formula; space group; system; functional; strain along the (0001) plane normal [%]
Ti₂Ge₅C₇; R3m; +2.4% (0001) biaxial strain; r2SCAN; -1.028
ordered Mg₀.₅Hg₀.₅S; R3̄m; +1% (0001) biaxial strain; r2SCAN; -0.297
BiNaK₂; P6₃/mmc; -2% (0001) biaxial strain; HSE06; 1.001
Ti₃Zr₃Ge₂As; P6̄2m; -1% (0001) biaxial strain; r2SCAN; 1.134
PtSnS₂Se₂; P3̄m1; -2% (0001) biaxial strain; r2SCAN+D3(BJ); 2.750
Al₂CuAgO₄; P6̄m2; +1% (0001) biaxial strain; r2SCAN; -0.286
Al₃GaAs₃Sb; P3m1; -2.4% (0001) biaxial strain; HSE06; 1.069
hexagonal Pd₂Ge; -; +1% (0001) biaxial strain; r2SCAN; -1.606
NbYN₂; P6₃/mmc; +4.5% (0001) biaxial strain; r2SCAN; -1.960
Sn4Se3Te; R-3m; +1.5% biaxial strain in the (0001) plane; PBEsol; -1.605
Sn₂HfTe₆; P3̄m1; +2% (0001) biaxial strain; r2SCAN+D3(BJ); -2.562
Si₂CGe; P3m1; +2.4% (0001) biaxial strain; r2SCAN; -0.673
Al₆As₅Sb; P3m1; +3% (0001) biaxial strain; r2SCAN; -1.368
MoNaCsCl₆; P312; +2.4% (0001) biaxial strain; r2SCAN; -2.700
ZnCd₅SSe₅; R3; -1% (0001) biaxial strain; HSE06; 0.830
SiSn; P63mc; -0.5% biaxial strain in the (0001) plane; HSE06; 0.202